Calculated properties

| Crystal | Symmetry | System | Method | Remark | Result |
|---|---|---|---|---|---|
| amorphous Ga-Zn oxide (Ga:Zn = 5:1) | - | Ga atom (bonded to 5 O; 3.57 Å from the defect) at two interstitial H from a split H2 (charge 0; as one H on metal and a hydroxyl; the metals nearest to either H are Ga at 1.6 Å, Ga at 2.4 Å, Ga at 2.5 Å, Zn at 2.8 Å and Ga at 3.0 Å) | r²SCAN | not checked against measurements; a learned potential made the glass; with the core hole its sign may differ | Ga 1s BE shift (initial state only) vs. mean Ga BE of the defect-free film -0.20 eV; initial-state Ga 1s core-level binding energy shift relative to the same atom in the defect-free structure -0.26 eV |
| WF6 adsorbed on the bare (0001) facet of Re | - | not dissociated, surface concentration 0.95E14 cm-2 | r2SCAN+rVV10 | this method missed its lab check; partly dissociated, with a bond stretched by over 18%; at best metastable, as a reacted form is lower in r2SCAN+rVV10 | adsorption energy (negative if bound) -1.26 eV |
| gaseous Ta(NtBu)F3 | - | name: (tert-butylimido)trifluorotantalum | binary-encounter-Bethe (BEB) theory on G0W0 levels//ωB97X-D3(BJ) | not checked against measurements | electron-impact total ionization cross section (TICS) at 12 eV 0.416 Å²; electron-impact total ionization cross section (TICS) at 15 eV 1.74 Å²; electron-impact total ionization cross section (TICS) at 20 eV 6.00 Å²; electron-impact total ionization cross section (TICS) at 30 eV 12.7 Å²; electron-impact total ionization cross section (TICS) at 50 eV 18.7 Å²; electron-impact total ionization cross section (TICS) at 70 eV 20.5 Å² |
| rutile GeO2 | P42/mnm, #136 | Co incorporated on the Ge sublattice, total magnetic moment 2 μB for q = -1 and 3 μB for q = -2, metastable configuration at q = -1 | DD-r2SCAN | a lower electronic state was found; such values missed their lab check | E_em^vert (e⁻ capture, initial q = -1) 0.81 eV; E_opt (vertical), electron photoionization to the conduction band from charge -2 3.09 eV; vertical photoluminescence energy for hole capture at charge -2 1.91 eV; E_abs for hole photoemission to the valence band from q = -1 (vertical) 4.19 eV |
| cubic V | Im-3m, #229 | one chlorine atom captured by a single vacancy, Cl coordination: 10 V, incl. E_f(vacancy), Cl source: Cl2 gas | r²SCAN | not checked against measurements; run without spin, though r2SCAN would give the crystal moments | heat of solution without zero-point correction 0.96 eV; heat of solution with zero-point correction 0.97 eV |
| amorphous InGaZnO_x (In/Ga/Zn molar ratio 3/2/1) | - | O atom (bonded to 3 In; 2.06 Å from the defect) at interstitial H (charge -1; as a hydroxyl; nearest metals Ga at 2.3 Å, Ga at 2.6 Å, Zn at 2.6 Å, Ga at 2.7 Å and In at 2.9 Å) | r²SCAN | not checked against measurements; a learned potential made the glass; it may ionize in a larger cell; metals trap two of the electrons, and in HSE06 such forms are almost never as stable as charge +1; without the cell's charged background, about 0.2 eV higher per unit of positive charge; with the core hole its sign may differ | O 1s BE shift (initial state only) vs. mean O BE of the defect-free film 0.07 eV; initial-state O 1s core-level binding energy shift relative to the same atom in the defect-free structure 0.25 eV |
| aluminum nitride (AlN) | - | C incorporated on the Al sublattice, total magnetic moment 0 μB for q = -1 and 1 μB for q = -2, metastable configuration at q = -1 | HISS | it has rearranged away from the named sites; one charge is never the lowest (negative U); one vibration describes it poorly; such values missed their lab check | Huang–Rhys factor for lattice relaxation after the charge-state change -2 → -1, evaluated in charge state -1 22; effective vibrational quantum ħΩ at charge -1 along the generalized coordinate Q between charge states -1 and -2 72 meV; effective vibrational quantum ħΩ at charge -2 along the generalized coordinate Q between charge states -1 and -2 43 meV |
| 2H-MoS2 (P63/mmc) with 12.5% of the Mo atoms replaced by Ti (2.3×10²¹ cm⁻³) | - | ordered uncharged dopants in a bulk layered crystal, r2SCAN+rVV10-optimized lattice of the undoped material, spin-orbit effects ignored | r2SCAN on r2SCAN+rVV10 geometries | not checked against measurements | undoped-host energy of the K conduction-band valley measured from the conduction band minimum 0.064 eV |
| zinc-blende BP | F-43m | Ce on B's site | DD-RSH-CAM | not checked against measurements | minimum stable charge q_min 0.00 e |
| Si | - | substitutional Te neighboring substitutional Bi, charge 0, spin 1/2, about C3v symmetry, nucleus: Si with 4 Si at 2.34 to 2.36 Å, 5.74 Å from the atom with the most spin, mean of 3 alike | DD-PBE0 on HSE06 geometries | probably depends on the cell's size; the isotropic part lacks core polarization | isotropic hyperfine interaction with the ²⁹Si nucleus -21.4 MHz; ²⁹Si dipolar hyperfine coupling T (A∥ = a_iso + 2T) -0.35 MHz |
| F-terminated m-HfO2(-111) (18.3 F nm⁻²) | - | ligand transfer F* + SiBr4 → Br* + SiFBr3, which hands Br to a top Hf atom (originally bonded to 5 F and 3 O), surface area of 1.31 nm² per cell | rev-vdW-DF2//r2SCAN+rVV10 | not checked against measurements; the starting site has a lower form; the surface is metastable, as it has a lower form | E_ads of the reactant prior to reaction (more negative = stronger binding) -0.38 eV; reaction energy from the separated reactants to the adsorbed products, before desorption 0.43 eV; ΔE_rxn (separated reactants → separated products, lowest-energy surface configuration found) -0.01 eV |
| fluorinated β-Ga2O3(010) with 11.6 F/nm² | - | ligand transfer F* + SiCl(CH3)3 → Cl* + SiF(CH3)3, which hands Cl to a top Ga atom (originally bonded to 3 F and 2 O), surface area of 1.37 nm² per cell | ωB97M-V//r2SCAN+rVV10 | r2SCAN+rVV10 missed its lab check on barriers; a more strongly bound state lies off this path; the surface is metastable, as it has a lower form | overall energy barrier, desorption included (largest energy rise from any state to any later state) 0.95 eV |